Q: What does DFT (r2SCAN) give for a neutral N vacancy defect in SrYSi4N7 (P63mc, #186) (site 6c at 0.49 0.51 0.73, N-rich)?
A: The E_f (unrelaxed) is 4.76 eV and the net magnetic moment change Δμ is 1 μB.

Task: estimate the DFT (r2SCAN) result for a neutral O vacancy in MgSeO4 (Cmcm) (site 8f at 0 0.24 0.04, O-rich).
Answer: E_f (unrelaxed) 1.56 eV and net magnetic moment change Δμ 0.0 μB

Q: What does DFT (r2SCAN) give for a neutral lattice vacancy in hafnium (Im-3m, #229) (Hf-rich)?
A: The E_f (unrelaxed) is 2.29 eV.

Q: What does r2SCAN+rVV10 give for a neutral Cs vacancy defect in Cs2LiNbS4 (P-1, #2) (site 2i at 0.13 0.2 0.16, Cs-rich)?
A: The E_f (unrelaxed) is 4.78 eV.

Q: What does DFT (r2SCAN) give for a neutral Mn vacancy defect in La2Mn2O3Se2 (I4/mmm, #139) (Mn-rich)?
A: The E_f (unrelaxed) is 2.57 eV.

Task: estimate the DFT (r2SCAN) result for a neutral S vacancy in MgHgS2 (P3m1) (site 1a at 0 0 0.63, S-rich).
Answer: E_f (unrelaxed) 2.98 eV and net magnetic moment change Δμ 0.0 μB

Q: What does DFT (r2SCAN) give for a neutral Sc vacancy defect in Sc4TaRh5 (P4/mmm, #123) (site 2g at 0 0 0.2, Sc-rich)?
A: The E_f (unrelaxed) is 3.11 eV and the net magnetic moment change Δμ is 0.0 μB.

Q: What does DFT (r2SCAN) give for a neutral Er vacancy defect in ErIrGa (Pnma, #62) (Er-rich)?
A: The E_f (unrelaxed) is 4.25 eV and the change in net magnetisation with 4f moments omitted is 0.0 μB.

Q: What does DFT (r2SCAN) give for a neutral N vacancy defect in ScZr4N5 (I4/m, #87) (site 8h at 0.1 0.7 0, N-rich)?
A: The E_f (unrelaxed) is 3.97 eV and the net magnetic moment change Δμ is 0.0 μB.

Q: What does r2SCAN+rVV10 give for a neutral Nd vacancy defect in La2Nd2H (P4/mmm, #123) (site 1a at 0 0 0, Nd-rich)?
A: The E_f (unrelaxed) is 1.69 eV.

Task: estimate the DFT (r2SCAN) result for a neutral S vacancy defect in CrNb3S6 (P6322, #182) (S-rich).
Answer: E_f (unrelaxed) 3.79 eV and net magnetic moment change Δμ 0.1 μB

Task: estimate the DFT (r2SCAN) result for a neutral Li vacancy in Li2TaNbO6 (R3) (site 3a at 0 0 0, Li-rich).
Answer: E_f (unrelaxed) 5.89 eV and net magnetic moment change Δμ 0.9 μB

Task: estimate the DFT (r2SCAN) result for a neutral Cu vacancy in MgCuP (Pnma) (Cu-rich).
Answer: E_f (unrelaxed) 0.10 eV

Q: What does DFT (r2SCAN) give for a neutral C vacancy defect in 3R beta-copper(I) thiocyanate (R3m, #160) (C-rich)?
A: The E_f (unrelaxed) is 4.15 eV and the net magnetic moment change Δμ is 2 μB.

Task: estimate the r2SCAN+rVV10 result for a neutral F vacancy defect in GeTaF7 (P21, #4) (site 2a at 0.38 0.98 0.4, F-rich).
Answer: E_f (unrelaxed) 5.61 eV and net magnetic moment change Δμ 1 μB

Q: What does DFT (r2SCAN) give for a neutral Sc vacancy defect in Sc2ZrN3 (P-3m1, #164) (Sc-rich)?
A: The E_f (unrelaxed) is 6.59 eV and the net magnetic moment change Δμ is 0.0 μB.

Task: estimate the r2SCAN+rVV10 result for a neutral Se vacancy defect in ordered CuAlTe1.5Se0.5 (C2, #5) (Se-rich).
Answer: E_f (unrelaxed) 4.55 eV and net magnetic moment change Δμ 0.0 μB

Q: What does DFT (r2SCAN) give for a neutral Al vacancy defect in Au2Al (Pnma, #62) (Al-rich)?
A: The E_f (unrelaxed) is 1.31 eV.

Task: estimate the DFT (r2SCAN) result for a neutral Fe vacancy defect in La2Fe2O3S2 (I4/mmm, #139) (Fe-rich).
Answer: E_f (unrelaxed) 1.42 eV and net magnetic moment change Δμ 4 μB

Q: What does DFT (r2SCAN) give for a neutral Co vacancy defect in Co2Al5 (P63/mmc, #194) (site 2c at 1/3 2/3 0.25, Co-rich)?
A: The E_f (unrelaxed) is 1.60 eV and the net magnetic moment change Δμ is 0.0 μB.

Q: What does r2SCAN+rVV10 give for a neutral Sb vacancy defect in ordered Ga0.8Al0.2Sb (R3m, #160) (site 3a at 0 0 0.65, Sb-rich) (remark: ends as Ga on Sb's site beside a vacancy of Ga)?
A: The E_f (unrelaxed) is 3.97 eV.

Q: What does DFT (r2SCAN) give for a neutral P vacancy defect in CaPd5P2 (Immm, #71) (P-rich)?
A: The E_f (unrelaxed) is 2.46 eV and the net magnetic moment change Δμ is 0.0 μB.

Task: estimate the DFT (r2SCAN) result for a neutral Li vacancy defect in Li3Nb4O12 (P1, #1) (site 1a at 0.73 0.77 0.74, Li-rich).
Answer: E_f (unrelaxed) 5.76 eV and net magnetic moment change Δμ 1 μB

Task: estimate the DFT (r2SCAN) result for a neutral Ag vacancy in Ag2MgGaF7 (Imma) (site 4c at 0.25 0.25 0.25, Ag-rich).
Answer: E_f (unrelaxed) 1.40 eV and net magnetic moment change Δμ 1 μB

Task: estimate the DFT (r2SCAN) result for a neutral Ti vacancy in C49 TiSi2 (Cmcm) (Ti-rich).
Answer: E_f (unrelaxed) 3.34 eV and net magnetic moment change Δμ 0.0 μB

Task: estimate the DFT (r2SCAN) result for a neutral Ni vacancy defect in Ni2TiGe (Fm-3m, #225) (Ni-rich).
Answer: E_f (unrelaxed) 0.40 eV and net magnetic moment change Δμ 0.0 μB

Q: What does r2SCAN+U give for a neutral O vacancy defect in 6H-perovskite Ba3NiIr2O9 (site 12k at 0.17 0.34 0.58, O-rich)?
A: The E_f (unrelaxed) is 3.64 eV and the net magnetic moment change Δμ is -2 μB.

Task: estimate the DFT (r2SCAN) result for a neutral Ir vacancy defect in Ca3IrO6 (R-3, #148) (site 3a at 0 0 0, Ir-rich).
Answer: E_f (unrelaxed) 12.61 eV and net magnetic moment change Δμ 3 μB

Task: estimate the DFT (r2SCAN) result for a neutral Co vacancy defect in CoRu7 (P-6m2, #187) (Co-rich).
Answer: E_f (unrelaxed) 2.20 eV and net magnetic moment change Δμ 0.8 μB

Q: What does DFT (r2SCAN) give for a neutral C vacancy defect in calcium carbide (I4/mmm, #139) (C-rich)?
A: The E_f (unrelaxed) is 3.26 eV.

Task: estimate the DFT (r2SCAN) result for a neutral O vacancy defect in niobium monoxide (Pm-3m, #221) (O-rich).
Answer: E_f (unrelaxed) 6.44 eV and net magnetic moment change Δμ 0.0 μB

Q: What does r2SCAN+rVV10 give for a neutral Te vacancy defect in ordered Mg0.5Cd0.5Te (R3m, #160) (site 3a at 0 0 0.88, Te-rich)?
A: The E_f (unrelaxed) is 3.98 eV and the net magnetic moment change Δμ is 0.0 μB.